| compound | space group | theory | calculated excess of the least direct gap over the band gap by DD-RSH-CAM [eV] |
|---|---|---|---|
| BaNH | Pnma, #62 | DD-RSH-CAM with spin-orbit coupling | 0.00 |
| InGaTeO6 | P312 | DD-RSH-CAM with spin-orbit coupling | 0.11 |
| BaAg2Te2 | P-3m1, #164 | DD-RSH-CAM with spin-orbit coupling | 0.00 |
| Sn2P2Se6 | Pc, #7 | DD-RSH-CAM with spin-orbit coupling | 0.17 |
| cubic CsK2Sb | - | DD-RSH-CAM with spin-orbit coupling | 0.00 |
| ZnGa2GeO6 | R3 | DD-RSH-CAM with spin-orbit coupling | 0.08 |
| Cs2CdI2Cl2 | I4/mmm, #139 | DD-RSH-CAM with spin-orbit coupling | 0.00 |
| CsLaO2 | P63/mmc | DD-RSH-CAM with spin-orbit coupling | 0.00 |
| TlIn2Br3 | Cmcm, #63 | DD-RSH-CAM with spin-orbit coupling | 0.24 |
| As2O3 | Pc, #7 | DD-RSH-CAM with spin-orbit coupling | 0.23 |
| wurtzite MgTe | P63mc, #186 | DD-RSH-CAM with spin-orbit coupling | 0.00 |
| NaI | P63/mmc | DD-RSH-CAM with spin-orbit coupling | 0.00 |